Compound; Symmetry; Method; Average Bader charge of La [e]; Average Bader charge of Pd [e]; Average Bader charge of Ga [e]
La4Pd12Ga; Im-3m; r²SCAN; 1.55; -0.55; 0.36